{"compound": "N2NiZr2", "space_group": "I4/mmm", "method": "r2SCAN", "mean Bader atomic volume of nickel [Å^3]": 14.5, "mean Bader atomic volume of zirconium [Å^3]": 11.7, "mean Bader atomic volume of nitrogen [Å^3]": 11.3}